optB88-vdW//rev-vdW-DF2 run on elementary step Mo(acac)3* → Mo(CH3C(O)CC(CH3)O)(acac)2* + H* on Mo(110) with 11.4 Si nm⁻² preadsorbed, 1.75 nm² cell, acac: acetylacetonate (remark: the same calculation in rev-vdW-DF2 missed its lab check on clean surfaces' barriers) finished: activation energy from the adsorbed reactant = 0.81 eV, ETS relative to the gas-phase reactant = -0.97 eV
rev-vdW-DF2 run on the reaction (CH3)2NNH2* → CH3N(CH2)NH2* + H* on Rh(111) precovered with 9.9 CO per nm², 1.01 nm² cell (remark: this method missed its lab check on clean surfaces' barriers; the layer rearranges into a higher form than its reference, and a lower one may exist) finished: activation energy from the adsorbed reactant = 0.74 eV, ΔΔE_TS (covered − clean, each vs. gas phase) = -0.01 eV